DFT results

At the TM level, Cd5SSe5Zn (No. 156) shows a hole mass (harmonic mean over directions) of 0.261 m_e.
According to LDA, Ge2Li2Se3 (No. 12) has a hole mass (harmonic mean over directions) of 0.671 m_e.
According to r2SCAN+rVV10, C10H14O4Pt (No. 2) (biaxially strained by -0.5% in the (001) plane) (remark: doubtful) has a hole mass (harmonic mean over directions) of 2.085 m_e.
At the PBEsol level, Ba2OHI (P-1) (P-1 order with 57% unlike pairs) (remark: doubtful: it relaxed to a cell whose proportions differ from the given one's by over 8%) shows a hole mass (harmonic mean over directions) of 2.930 m_e and an energy relative to the C2/m order of 6.153 meV/atom.
According to r2SCAN, O6SrTeW (No. 143) (using the BaTeWO6 cell parameters) (remark: doubtful: two programs disagree under PBEsol) has a hole mass (harmonic mean over directions) of 5.610 m_e.
According to PBEsol, Ag2AlInS2SeTe (No. 1) has a hole mass (harmonic mean over directions) of 0.287 m_e.
At the PBEsol level, Mg2Pb3SSe4 (R3m) shows a hole mass (harmonic mean over directions) of 0.991 m_e.
At the r2SCAN level, AuH6LiRb2 (No. 139) shows a hole mass (harmonic mean over directions) of 0.875 m_e, a shear modulus (Hill average) of 11.62 GPa, a Young's modulus (Hill average) of 27.87 GPa, an elastic constant C11 of 31.48 GPa and an elastic constant C12 of 5.58 GPa.
According to PBEsol, Cd2Mg4S5Se (No. 156) (applied [11-20]–[0001] shear of +1.5%) has a hole mass (harmonic mean over directions) of 0.439 m_e, an energy relative to the unstrained cell of 0.248 meV/atom and a shear stress of 0.227 GPa.
According to PBEsol, AlO3Si (No. 162) (+2% axial strain along [1-100] at fixed cross-section) has a hole mass (harmonic mean over directions) of 0.806 m_e, an energy relative to the unstrained cell of 4.646 meV/atom and a uniaxial stress, positive in tension of 6.749 GPa.
At the optB88-vdW level, C14H12F4At2N2 (P21/c) (remark: doubtful) shows a hole mass (harmonic mean over directions) of 5.157 m_e.
According to BLYP+D3(BJ), As4Mg2SiSn (No. 82) (biaxially strained by -1% in the (100) plane) has a hole mass (harmonic mean over directions) of 0.254 m_e.
According to TASK, C4H6N6O3 (No. 15) (remark: doubtful) has a hole mass (harmonic mean over directions) of 4.495 m_e.
According to r2SCAN-L, Y3TaS7 (Cmcm) has a hole mass (harmonic mean over directions) of 0.886 m_e.
At the MVS level, Cl6CsHgTl (No. 149) (+2% strain applied along the [11-20] axis) (remark: doubtful) shows a hole mass (harmonic mean over directions) of 8.370 m_e.
According to revTPSS, Al4AsSb3 (I-42m) has a hole mass (harmonic mean over directions) of 0.206 m_e.
At the GLLB-SC level, GaIn3Se4 (No. 156) shows a hole mass (harmonic mean over directions) of 0.240 m_e.
At the GLLB-SC level, tetragonal SrZrO3 (I4/mcm) (at 6 GPa) (remark: doubtful) shows a hole mass (harmonic mean over directions) of 3.105 m_e.
According to r2SCAN+D3(BJ), ClGeH3 (No. 36) (at p = 1 GPa) (remark: doubtful) has a hole mass (harmonic mean over directions) of 1.215 m_e.
At the LAK level, Ga2S2Te (No. 109) (-0.5% strain applied along the [100] axis) shows a hole mass (harmonic mean over directions) of 1.680 m_e.
According to PBEsol, MgPb3Se2Te2 (No. 160) (biaxially strained by -3% in the (10-10) plane) has a hole mass (harmonic mean over directions) of 0.122 m_e, an energy relative to the unstrained cell of 13.29 meV/atom and a mean in-plane stress, positive in tension of -2.500 GPa.
At the r2SCAN level, C4H9NO4Se (No. 7) (at p = 2 GPa) shows a hole mass (harmonic mean over directions) of 1.772 m_e.
At the r2SCAN-L level, Cl (No. 61) shows a hole mass (harmonic mean over directions) of 4.332 m_e.
At the PBEsol level, rocksalt BaO (No. 225) (applied [001]–[110] shear of +4.5%) (remark: doubtful) shows a hole mass (harmonic mean over directions) of 0.976 m_e.